Formula  System  Theory  Remark  Result
SrTiO3 (perovskite, 8 f.u. cell, 1 La in place of Sr, 1 Sc in place of Ti)  one quasi-random cell, stress-free, space group R3  r2SCAN+rVV10  not checked against measurements  mean bond length of Sr 2.731 Å; shortest bond of Sr 2.541 Å; effective coordination number of Sr 10.8; largest displacement of Sr from its ideal site 0.08 Å; mean bond length of La 2.660 Å; shortest bond of La 2.529 Å
4-formula-unit SrTiO3 perovskite supercell with 1 Hf substituted for Ti  (111) epilayer with -2% biaxial strain, sp. gr. P1  r2SCAN+rVV10  not checked against measurements; for one orientation of the dopants  mean bond length of Sr 2.701 Å; shortest bond of Sr 2.512 Å; effective coordination number of Sr 10.5; largest displacement of Sr from its ideal site 0.10 Å; mean bond length of Hf 2.042 Å; shortest bond of Hf 2.033 Å